Simulation summary

HSE06 gives Co4Ni (010) (Immm) (thickness t = 7.0 Å) (remark: doubtful: the cells may be in different spin or electronic states, so their differences needn't come from the stated change) a density of states within about 0.2 eV of the Fermi level of 0.206 states/eV per atom, a spin polarisation near the Fermi level of 5.33 % and a largest spin moment on one atom of 2.097 μB.
mBEEF gives CrIr5 (Cmmm) a density of states within about 0.2 eV of the Fermi level of 0.734 states/eV per atom, a spin polarisation near the Fermi level of 20.63 % and a largest spin moment on one atom of 2.101 μB.